Computed values

We ran DFT (PBEsol) on SiGe3O8 (P1) and found that its highest zone-center phonon frequency of the computed cell is 1007 cm-1 and its ΔE_mix vs. I-4 SiO2 and I-4 GeO2 is 7.986 meV atom⁻¹.

When BaAu2Si2 (I4/mmm) is calculated with vdW-DF2 (remark: without LO-TO splitting), the highest phonon wavenumber at q = 0 (without LO–TO splitting) is 285 cm-1.